Computed values

Q: What does optB86b-vdW on r²SCAN geometries give for Sn impurity in TaN (space group P6̄m2, #187) (chemical potentials bounded by the elemental phases or spontaneous vacancy formation, competing compounds not considered) (remark: the same calculation in r2SCAN missed its lab check; may not be converged with the cell's size; this route is in doubt)?
A: The activation energy for N-vacancy-mediated diffusion at equilibrium under Ta-rich conditions, referenced to the most stable site is 10.35 eV and the Q (V_N mechanism, equilibrium, N-rich, from the most stable site) is 18.36 eV.